Sr3Rh4Zn2, (001) film, about 8 Å thick (on the ordered crystal's own axes), with Pt for the outermost Rh
functional: WC+SOC
remark: doubtful
density of states within about 0.2 eV of the Fermi level: 0.756 states/eV per atom

cubic Zr4Co7Ge6 [Im-3m], manganese atom occupying a zirconium lattice site, 25% Mn
functional: PBEsol
remark: doubtful
density of states within about 0.4 eV of the Fermi level: 0.504 states/eV per atom
net spin moment of the cell: 3.962 μB

orthorhombic Cr2WMoC4 [Pmm2], neutral molybdenum on the tungsten site, 32-atom cell, from the pure elements
functional: PBEsol
defect formation energy: 0.00 eV

trigonal VTe2 [P-3m1], platinum atom occupying a vanadium lattice site, 1 in 9
functional: r2SCAN+rVV10
substitution energy: -0.18 eV